According to r2SCAN, BaRh2Ge2 (space group I4/mmm) (on the lattice of BaAg2Ge2) has a DOS within ~0.2 eV of EF of 0.834 states/eV per atom.
At the BLYP level, NiIn2 (space group Fm-3m) (+2% biaxial strain in the (001) plane) shows a DOS within ~0.2 eV of EF of 0.517 states/eV per atom, a Fermi-surface average of vF of 8.417 10⁵ m/s, a strain energy of 5.142 meV atom⁻¹ and an average in-plane stress (σxx + σyy)/2 (tensile > 0) of 2.021 GPa.